Relaxed structures from a DFT study of the aqueous cleavage of the Ge-N bond of GeF3-NH2 (a cluster model of the oxidised surface of a nitride of Ge) by OH⁻; 3 further explicit waters

They can include metastable forms and fragments. Learned potentials proposed many of the starting structures.

The reactants' complex (3 F, 1 Ge, 9 H, 1 N and 4 O atoms, charge -1, singlet), relaxed in B3LYP-D4 in a continuum of water:
18
pbc="F F F"
F 0.182 -3.726 0.122
Ge 0.606 -2.063 0.57
F 1.412 -1.538 -0.918
F 2.043 -2.425 1.546
N -0.602 -0.922 1.112
O -2.177 0.153 -0.826
O 0.038 0.512 -2.425
O 0.274 1.588 1.71
O 1.084 2.562 -0.779
H -1.627 -0.265 -0.086
H -1.117 -1.335 1.899
H -2.456 1.012 -0.477
H -0.808 0.405 -1.922
H 0.589 -0.219 -2.098
H -0.01 0.637 1.521
H 1.009 1.51 2.336
H 0.821 2.234 0.112
H 0.74 1.88 -1.396

The products' complex (3 F, 1 Ge, 9 H, 1 N and 4 O atoms, charge -1, singlet), relaxed in B3LYP-D4 in a continuum of water:
18
pbc="F F F"
F 2.94 0.818 1.309
Ge 1.272 0.241 1.008
F 2.006 -1.259 0.207
F 0.655 1.707 1.922
N 0.684 -0.685 -2.717
O -2.221 1.14 -0.261
O 0.475 0.797 -0.48
O 0.481 -0.804 2.249
O -2.332 -0.423 2.083
H -2.392 2.078 -0.093
H 1.65 -0.787 -3.038
H 0.159 -0.269 -3.49
H -1.373 -0.59 2.206
H 0.602 0.19 -1.292
H 0.676 -1.735 2.056
H -2.364 0.141 1.279
H -1.237 1.072 -0.357
H 0.318 -1.632 -2.589

An intermediate (3 F, 1 Ge, 9 H, 1 N and 4 O atoms, charge -1, singlet), relaxed in B3LYP-D4 in a continuum of water:
18
pbc="F F F"
F -1.041 1.811 -0.454
Ge -1.61 0.035 -0.443
F -2.246 -1.706 -0.537
F -3.235 0.614 -0.922
N -1.124 -0.164 1.318
O -0.5 -0.273 -1.831
O 1.644 2.425 -0.211
O 2.181 -0.241 -0.95
O 1.487 -1.173 1.571
H 1.285 -0.27 -1.354
H 0.548 -0.845 1.493
H -0.647 -1.174 -2.161
H -1.121 0.722 1.826
H 0.674 2.31 -0.267
H 2.036 -0.639 -0.06
H -1.719 -0.832 1.811
H 1.978 1.536 -0.467
H 1.411 -2.137 1.639

An intermediate (3 F, 1 Ge, 9 H, 1 N and 4 O atoms, charge -1, singlet), relaxed in B3LYP-D4 in a continuum of water:
18
pbc="F F F"
F -2.015 -1.772 0.915
Ge -0.236 -1.314 0.642
F 0 -2.918 -0.264
F 0.189 -2.165 2.221
N -0.882 -0.542 -1.156
O -0.218 2.658 0.131
O 1.527 -0.832 0.282
O -0.504 0.338 1.467
O 1.796 1.366 -1.35
H 0.11 3.311 0.768
H -0.182 0.088 -1.563
H -1.064 -1.287 -1.834
H 1.147 1.948 -0.898
H -1.748 -0.009 -1.04
H -1.374 0.343 1.892
H -0.338 1.82 0.656
H 1.992 -1.595 -0.092
H 1.8 0.561 -0.777

An intermediate (3 F, 1 Ge, 9 H, 1 N and 4 O atoms, charge -1, singlet), relaxed in B3LYP-D4 in a continuum of water:
18
pbc="F F F"
F -1.561 0.275 1.77
Ge -0.937 0.604 0.048
F -2.314 1.781 -0.316
F -0.244 0.743 -1.662
N 0.287 1.913 0.677
O 2.722 0.766 0.661
O -1.919 -0.856 -0.562
O -0.154 -2.703 -1.413
O 0.572 -0.847 0.462
H 0.253 2.719 0.05
H -0.014 2.248 1.595
H 3.164 0.986 -0.173
H 1.876 1.334 0.677
H -2.464 -1.187 0.168
H -0.949 -2.148 -1.193
H -0.346 -3.582 -1.055
H 0.546 -1.594 -0.184
H 1.482 -0.452 0.451

An intermediate (3 F, 1 Ge, 9 H, 1 N and 4 O atoms, charge -1, singlet), relaxed in B3LYP-D4 in a continuum of water:
18
pbc="F F F"
F -1.987 2.424 1.397
Ge -1.393 0.849 0.656
F -1.169 0.159 2.292
F -3.07 0.446 0.17
N -0.095 1.366 -0.447
O 2.301 0.388 0.247
O -0.168 -0.424 -2.409
O -1.044 -1.173 0.078
O 1.267 -1.919 1.177
H 2.659 0.948 0.952
H -0.107 2.389 -0.499
H 1.393 0.806 0.004
H -0.869 -0.216 -3.044
H -0.121 0.384 -1.776
H -0.825 -1.137 -0.889
H -0.209 -1.523 0.51
H 1.753 -1.106 0.865
H 1.685 -2.661 0.716
